Computed values

With DFT-r2SCAN, we obtain for CuGeAs2 [I-42d] a bare conduction-electron plasma energy E_p of 4.18 eV, a minimum unscreened plasma energy over polarizations of 4.06 eV, a lowest plasmon frequency of 17.02 eV, a solar absorptance at zero transmittance of 53 %, a visible light transmittance of a 10 nm film of 51 % and an energy width ΔE of the hyperbolic window of 0.00 eV.
With DFT-r2SCAN, we obtain for Sn2Cu4Sc3 [P-62m] a bare conduction-electron plasma energy E_p of 3.85 eV, a minimum unscreened plasma energy over polarizations of 3.48 eV, a lowest plasmon frequency of 14.18 eV, a plasmonic figure of merit −ε′/ε″ at 633 nm of 0.00, a solar absorptance at zero transmittance of 47 % and a visible light transmittance of a 10 nm film of 26 %.